DFT results

Compound	Theory	Remark	Static dielectric constant
Ta19.1Hf7.1Si2.5Sr2.2O69.1 glass	DFT-r2SCAN	a learned potential made the glass	16.1
Hf19.5La19.5O47N14 glass	DFT-r2SCAN	a learned potential made the glass	23.0
Al38.4Sr2O59.6 glass	DFT-r2SCAN	a learned potential made the glass	9.31
LaHfON glass (38.2 at.% La, 4.7 at.% Hf, 37.7 at.% O and 19.4 at.% N)	DFT-r2SCAN	a learned potential made the glass	26.7
Zn17.4In15.7Al10.4O56.5 glass	DFT-r2SCAN	a learned potential made the glass	13.0
Zr12.3Hf12Y10.9O64.9 glass	DFT-r2SCAN	a learned potential made the glass	20.8
amorphous Hf77Al15Mg8 oxide	DFT-r2SCAN	a learned potential made the glass	17.6
Hf14La11.7Al9.4Ba2.6O62.3 glass	DFT-r2SCAN	a learned potential made the glass	19.4